DFT results

| Crystal | Symmetry | Functional | Volume [Å³/atom] |
|---|---|---|---|
| Ba4LaSn3O12 | Im-3m | r2SCAN | 15.6 |
| HfMg2BiO6 | R3, no. 146 | r2SCAN | 12.0 |